| Formula | Symmetry | Case | Method | Remark | Result |
|---|---|---|---|---|---|
| aqueous Si-N bond-breaking etch reaction between two HF molecules and the SiH(OH)2-NHSiH3 cluster model of SiN_x | - | 3 additional explicit water molecules, 1 M preassociated etchant, associative pathway | r2SCAN-D4/SMD//B3LYP-D4 | this method missed its lab check; the change with temperature is unreliable; ωB97M-V's Si-N barriers are far below those from measured etch rates | log10 k (Eyring, per bond, k in s⁻¹, 80 °C, 1 M preassociated etchant) 5.0 |
| zirconium disilicide (ZrSi2) | No. 63 | W diffusion via vacancies, substitutional on the Zr site, bound to V_Zr, lattice parameters c < a < b | PBEsol on r2SCAN geometries | not checked against measurements; an upper bound; activation energies built on it missed their lab check | activation energy for migration in the [100] direction 5.01 eV; upper bound on Em for in-plane migration in (010) 5.28 eV; E_saddle,max (solute hops) − E_min (solute–vacancy pair) 4.62 eV |